DFT results

1. C$_{24}$H$_{40}$O$_{6}$ [P$\bar{1}$]: r2SCAN+rVV10 nearest neighbours (H–O) 0.97 Å, nearest neighbours (C–H) 1.09 Å, nearest neighbours (C–O) 1.22 Å, nearest neighbours (C–C) 1.33 Å
2. Nb$_{2}$O$_{9}$Sr$_{4}$ [C2/c]: r2SCAN nearest neighbours (Nb–O) 1.86 Å, nearest neighbours (Sr–O) 2.36 Å
3. Br$_{5}$HgPbRb [C2/c]: r2SCAN+rVV10 nearest neighbours (Hg–Br) 2.62 Å, nearest neighbours (Pb–Br) 2.92 Å, nearest neighbours (Rb–Br) 3.35 Å
4. CaCuPt [Imma]: r2SCAN nearest neighbours (Cu–Cu) 2.54 Å, nearest neighbours (Pt–Cu) 2.64 Å, nearest neighbours (Ca–Pt) 3.04 Å
5. Ca2InMoO6 [P21/c]: r2SCAN+U nearest neighbours (Mo–O) 1.91 Å, nearest neighbours (In–O) 2.14 Å, nearest neighbours (Ca–O) 2.30 Å
6. BiGa$_{4}$In [F$\bar{4}$3m]: r2SCAN nearest neighbours (Ga–Ga) 2.84 Å, nearest neighbours (Ga–Bi) 3.35 Å, nearest neighbours (In–Ga) 3.35 Å
7. Al$_{9}$Ga$_{4}$Sc$_{11}$ [Cmmm]: r2SCAN nearest neighbours (Sc–Ga) 2.73 Å, nearest neighbours (Ga–Al) 2.74 Å, nearest neighbours (Sc–Al) 2.93 Å
8. C$_{13}$H$_{8}$Cl$_{2}$N$_{6}$O$_{2}$ [P$\bar{1}$]: r2SCAN+rVV10 nearest neighbours (C–Cl) 1.73 Å
9. NiAuSe2 [P63/mmc]: r2SCAN nearest neighbours (Au–Se) 2.42 Å, nearest neighbours (Ni–Se) 2.42 Å
10. C$_{13}$H$_{11}$FeNO [P$\bar{1}$]: r2SCAN+rVV10 nearest neighbours (H–C) 1.08 Å, nearest neighbours (N–C) 1.16 Å, nearest neighbours (C–O) 1.23 Å, nearest neighbours (C–C) 1.41 Å, nearest neighbours (Fe–C) 2.01 Å
11. C4HN7O3 [P21/c]: r2SCAN+rVV10 nearest neighbours (H–O) 0.99 Å, nearest neighbours (N–N) 1.13 Å, nearest neighbours (C–N) 1.15 Å, nearest neighbours (O–N) 1.20 Å
12. AlC$_{2}$O$_{6}$Tl [R$\bar{3}$]: r2SCAN nearest neighbours (C–O) 1.28 Å, nearest neighbours (Al–O) 1.90 Å, nearest neighbours (Tl–O) 2.85 Å
13. Al$_{2}$Ti$_{3}$Zn$_{4}$ [C2/m]: r2SCAN nearest neighbours (Zn–Zn) 2.41 Å, nearest neighbours (Zn–Al) 2.46 Å, nearest neighbours (Ti–Zn) 2.83 Å
14. BaPd$_{2}$SbSn [P2$_{1}$/m]: r2SCAN nearest neighbours (Pd–Sb) 2.68 Å, nearest neighbours (Pd–Sn) 2.74 Å, nearest neighbours (Ba–Pd) 3.41 Å
15. CuF$_{2}$I$_{2}$Tl$_{2}$ [P$\bar{1}$]: r2SCAN+rVV10 nearest neighbours (Cu–F) 1.86 Å, nearest neighbours (Tl–F) 2.68 Å, nearest neighbours (Cu–I) 2.71 Å
16. Ba6BiSb2P [P21/c]: r2SCAN+rVV10 nearest neighbours (Ba–P) 3.13 Å, nearest neighbours (Ba–Bi) 3.41 Å, nearest neighbours (Ba–Sb) 3.45 Å
17. Co$_{5}$MnZn$_{6}$ [Immm]: r2SCAN nearest neighbours (Co–Co) 2.49 Å, nearest neighbours (Co–Zn) 2.49 Å, nearest neighbours (Mn–Zn) 2.58 Å
18. Cl$_{6}$K$_{2}$Sn [P2$_{1}$/c]: r2SCAN+rVV10 nearest neighbours (Sn–Cl) 2.44 Å, nearest neighbours (K–Cl) 3.16 Å
19. CuF$_{6}$Ti [P$\bar{1}$]: r2SCAN+U nearest neighbours (Ti–F) 1.86 Å, nearest neighbours (Cu–F) 1.89 Å
20. KGaCr2O8 [P-3]: r2SCAN nearest neighbours (Cr–O) 1.60 Å, nearest neighbours (Ga–O) 1.95 Å, nearest neighbours (K–O) 2.98 Å
21. ordered K$_{0.5}$Na$_{0.5}$AgSe [P$\bar{3}$m1]: r2SCAN+rVV10 nearest neighbours (Ag–Se) 2.62 Å, nearest neighbours (Na–Ag) 3.07 Å, nearest neighbours (K–Se) 3.41 Å
22. CrZn$_{4}$ [I4/m]: r2SCAN nearest neighbours (Zn–Zn) 2.64 Å, nearest neighbours (Cr–Zn) 2.73 Å
23. AgAlPd$_{4}$ [P4/mmm]: r2SCAN nearest neighbours (Pd–Al) 2.56 Å, nearest neighbours (Pd–Pd) 2.81 Å, nearest neighbours (Pd–Ag) 2.82 Å
24. CoCrO$_{12}$V$_{4}$ [P1]: r2SCAN+U nearest neighbours (V–O) 1.64 Å, nearest neighbours (Cr–O) 1.96 Å, nearest neighbours (Co–O) 1.98 Å
25. Sr2PtZn7 [P-4m2]: r2SCAN nearest neighbours (Pt–Zn) 2.55 Å, nearest neighbours (Zn–Zn) 2.55 Å, nearest neighbours (Sr–Zn) 3.29 Å
26. C$_{10}$H$_{10}$O$_{12}$Zn$_{2}$ [P2$_{1}$/c]: r2SCAN+rVV10 nearest neighbours (H–O) 0.98 Å, nearest neighbours (H–C) 1.08 Å, nearest neighbours (C–O) 1.25 Å, nearest neighbours (C–C) 1.39 Å, nearest neighbours (Zn–O) 1.96 Å
27. Fe$_{4}$La$_{5}$NiO$_{15}$ [C2/m]: r2SCAN+U nearest neighbours (Fe–O) 1.95 Å, nearest neighbours (Ni–O) 1.97 Å, nearest neighbours (La–O) 2.38 Å
28. AsCa$_{2}$Ge$_{3}$Ir$_{4}$ [P$\bar{4}$m2]: r2SCAN nearest neighbours (Ir–Ge) 2.45 Å, nearest neighbours (Ir–As) 2.46 Å, nearest neighbours (Ca–Ge) 3.24 Å
29. Ba6MgAl [I4/mmm]: r2SCAN nearest neighbours (Ba–Al) 3.67 Å, nearest neighbours (Ba–Mg) 3.67 Å, nearest neighbours (Ba–Ba) 4.20 Å
30. Ba7Al(BO3)6 [R-3]: r2SCAN nearest neighbours (B–O) 1.37 Å, nearest neighbours (Al–O) 1.94 Å, nearest neighbours (Ba–O) 2.62 Å
31. ordered BaMgSn$_{0.5}$Si$_{0.5}$ [P4mm]: r2SCAN nearest neighbours (Mg–Si) 2.86 Å, nearest neighbours (Mg–Sn) 2.97 Å, nearest neighbours (Ba–Mg) 3.53 Å, nearest neighbours (Ba–Sn) 3.55 Å
32. Mg$_{8}$RuSn$_{2}$ [Immm]: r2SCAN nearest neighbours (Mg–Ru) 2.65 Å, nearest neighbours (Mg–Mg) 2.90 Å, nearest neighbours (Mg–Sn) 2.96 Å